Formula & Theory & Remark & Result \\
\hline
gas-phase formation of TaH$_3$I$_2$ and HI from TaH$_2$I$_3$ and H$_2$ by protonolysis & ωB97M-V//ωB97X-D3(BJ) & this method missed its lab check on transition metals' reaction enthalpies & ΔH of reaction at 298 K 129.1 kJ/mol; ΔG of reaction at 100 °C and 1 bar 111.4 kJ/mol; ΔG of reaction at 200 °C and 1 bar 106.3 kJ/mol; ΔG of reaction at 300 °C and 1 bar 101.4 kJ/mol; ΔG of reaction at 400 °C and 1 bar 96.4 kJ/mol \\
exchange reaction NbI$_5$(g) + SiH$_2$Cl$_2$(g) → NbHI$_4$(g) + SiHCl$_2$I(g) & r2SCAN-D4//ωB97X-D3(BJ) & not checked against measurements & ΔH of reaction at 298 K 8.2 kJ/mol \\